Computed values

Li6Tc3N6HF2 [#193] / r2SCAN meta-GGA / bulk modulus 148 GPa